Computed values

formula  space group  method  remark  result
La11Pd4Ga9  Cmmm  r2SCAN  -  electronic DOS at the Fermi energy 0.55 per eV per atom
MgFeAs2O7  P2_1/c, No. 14  HSE06  -  theoretical electronic band gap 2.64 eV
cesium beryllium selenide (Cs2BeSe2)  Cmmm, No. 65  r2SCAN+rVV10  -  conduction-band effective mass 0.57 mₑ
Sc8GeAs3Te4  R-3m, No. 166  r2SCAN  -  mean atoms-in-molecules (AIM) charge on Sc 1.61 e; mean atoms-in-molecules (AIM) charge on Ge -1.99 e; mean atoms-in-molecules (AIM) charge on As -1.86 e; mean atoms-in-molecules (AIM) charge on Te -1.33 e
FePd6Sn intermetallic  P4/mmm, No. 123  r2SCAN  -  Fe 3d orbital occupancy per atom 6.3; occupied Fe 3d band center relative to the Fermi level -4.11 eV; Pd 4d orbital occupancy per atom 9.3; occupied Pd 4d band center relative to the Fermi level -2.80 eV; Sn 5s orbital occupancy per atom 1.4; occupied Sn 5s band center relative to the Fermi level -7.68 eV
nickel manganese selenide (Ni3MnSe6)  R3, No. 146  r2SCAN  metallic, and in good metals electrons carry most of the heat  Pugh's ratio B/G 2.39; v_l 4.47 km/s; speed of sound (transverse waves) 2.31 km/s; mean acoustic wave velocity 2.59 km/s; Θ_D 293 K; minimum lattice thermal conductivity 0.73 W m⁻¹ K⁻¹
magnesium gallium silicide (Mg6GaSi2)  Immm, No. 71  r2SCAN  -  imaginary dielectric function ε_2 (interband only) at 3 eV 15; imaginary dielectric function ε_2 (interband only) at 5 eV 3.2
Hf2IrAl3  P63/mmc  r2SCAN  -  mean atoms-in-molecules (AIM) charge on Hf 1.22 e; mean atoms-in-molecules (AIM) charge on Ir -4.48 e; mean atoms-in-molecules (AIM) charge on Al 0.68 e
Ti3Fe intermetallic  Cmcm, No. 63  r2SCAN  -  principal EFG component V_zz at the Fe site 4.69 ×10²¹ V/m²; EFG asymmetry parameter η at the Fe site 0.02
Ta2Co  I4/mcm  r2SCAN  -  Co quadrupolar coupling constant C_Q (absolute value) 8.55 MHz; highest pure quadrupole resonance frequency of cobalt 1.83 MHz
YAuAl2 intermetallic  Cmcm, No. 63  r2SCAN  -  bulk resistivity times mean free path along the axis where the product is largest 29.5 ×10⁻¹⁶ Ω m²
Au4In3Sn intermetallic  I4/mmm, No. 139  r2SCAN  -  Re ε_r at 633 nm wavelength -31; optical dielectric constant (imaginary part, 633 nm) 22
La4GeTeS2  P2/m, No. 10  r2SCAN+rVV10  -  Fermi-level DOS projected onto S 3p orbitals (per eV per S atom) 0.048
Ca4H5Si3B5O20  P1  r2SCAN  -  mean Ca Bader volume 11.7 Å³; mean H Bader volume 1.9 Å³; mean Si Bader volume 2.7 Å³; mean B Bader volume 1.2 Å³; mean O Bader volume 13.8 Å³
Mg2NbPd9 intermetallic  P4/mmm, No. 123  r2SCAN  -  theoretical electronic band gap 0.00 eV
Sr3Zn3Al2 intermetallic  Cmcm, No. 63  r2SCAN  -  principal EFG component V_zz at the Al site 0.92 ×10²¹ V/m²; EFG asymmetry parameter η at the Al site 0.70; Al quadrupolar coupling constant C_Q (absolute value) 3.28 MHz; highest pure quadrupole resonance frequency of aluminum 0.911 MHz
Mg8IrAu2 intermetallic  C2/m, No. 12  r2SCAN  -  mean Mg Bader volume 7.1 Å³; mean Ir Bader volume 57.0 Å³; mean Au Bader volume 47.2 Å³
KLiMn(CO3)(PO4)  P2_1, No. 4  r2SCAN+U  -  mean atoms-in-molecules (AIM) charge on K 0.89 e; mean atoms-in-molecules (AIM) charge on Li 0.91 e; mean atoms-in-molecules (AIM) charge on Mn 1.92 e; mean atoms-in-molecules (AIM) charge on C 2.36 e; mean atoms-in-molecules (AIM) charge on P 3.88 e; mean atoms-in-molecules (AIM) charge on O -1.42 e
zinc palladium bromide (ZnPdBr6)  C2/m, No. 12  r2SCAN+rVV10  -  ΔE_f -0.49 eV atom⁻¹
Zr4InSbN2  P-6m2  r2SCAN  -  bulk resistivity times mean free path along the axis where the product is largest 43.2 ×10⁻¹⁶ Ω m²
HfTi5C5  C2/m  r2SCAN  -  bandgap calculated with spin–orbit coupling (SOC) 0.00 eV
NbMnIrGa intermetallic  F-43m, No. 216  r2SCAN  -  Re ε_r at 633 nm wavelength 12; optical dielectric constant (imaginary part, 633 nm) 19
Ca2TeO5  C2/c  r2SCAN  -  energy offset between the first and second valence bands 0.00 eV
Sc2Rh5B2Sb  P4/mbm, No. 127  r2SCAN  metallic, and in good metals electrons carry most of the heat  Pugh's ratio B/G 2.09; v_l 6.13 km/s; speed of sound (transverse waves) 3.31 km/s; mean acoustic wave velocity 3.70 km/s; Θ_D 458 K; minimum lattice thermal conductivity 1.2 W m⁻¹ K⁻¹